Calculated properties

Formula	Space group	Case	Functional	Result	observed
CuOsO<sub>4</sub>	No. 65	-	r2SCAN meta-GGA	ρ 8.48 g/cm^3; ΔE vs. competing phases -2 meV per atom; cohesive energy of the solid 4.88 eV per atom	-
Zr<sub>5</sub>C<sub>4</sub>	No. 12	isolated Cu solute atom	r2SCAN meta-GGA	copper heat of solution 2.07 eV; heat of solution of copper at its solubility limit 2.23 eV; Cu solute misfit volume ΔV 9.6 Å³; ΔH<sub>sol</sub>(saturation) − ΔH<sub>sol</sub>(elemental reference) 0.16 eV	-
LaMn<sub>2</sub>SiN	No. 63	-	r2SCAN meta-GGA	ρ 6.02 g/cm^3; ΔE vs. competing phases -45 meV per atom; cohesive energy of the solid 4.85 eV per atom	-
Pb2Hf5N4	P-6m2	-	r2SCAN meta-GGA	ρ 12.79 g/cm^3; ΔE vs. competing phases 64 meV per atom; cohesive energy of the solid 6.51 eV per atom; N(E<sub>F</sub>) 0.32 per eV per atom	-
La<sub>32</sub>BTe<sub>23</sub>	No. 82	-	r²SCAN+rVV10	magnetic moment 0.00 μ_B/atom	-
Y<sub>3</sub>Pt<sub>8</sub>Al<sub>19</sub>	No. 194	-	r2SCAN meta-GGA	ρ 7.50 g/cm^3; ΔE vs. competing phases 15 meV per atom; cohesive energy of the solid 5.20 eV per atom; N(E<sub>F</sub>) 0.34 per eV per atom	-
SnN<sub>2</sub>	No. 205	-	HSE06 hybrid DFT	calculated energy gap 2.40 eV	-
YBe<sub>3</sub>N<sub>3</sub>	No. 223	-	r2SCAN meta-GGA	magnetic moment 0.00 μ_B/atom	-
Ga4SbAs3	P-43m	-	HSE06 hybrid DFT	calculated smallest direct band-gap energy E<sub>g</sub>,dir 0.83 eV; calculated SOC-corrected band gap 0.67 eV	GaAs0.75Sb0.25 (alloy, F-43m): band gap 1.08 eV (film, 300 K, photoemission)
Bi<sub>6</sub>Cu<sub>5</sub>O<sub>12</sub>(001) slab	No. 2	-	r²SCAN+U+rVV10	ionization potential (IP) 4.77 eV	-
Heusler Fe<sub>2</sub>TiSn	-	-	r²SCAN+rVV10	maximum local moment m<sub>max</sub> 2.14 Bohr magnetons; μ<sub>0M</sub> 0.00 T; absolute spin polarisation at the Fermi level 0.00 %	-
silicon diselenide (SiSe<sub>2</sub>)	No. 164	-	optB86b-vdW	ρ 4.74 g/cm^3; ΔE vs. competing phases 63 meV per atom	SiSe2 (Ibam): density 3.65 g/cm³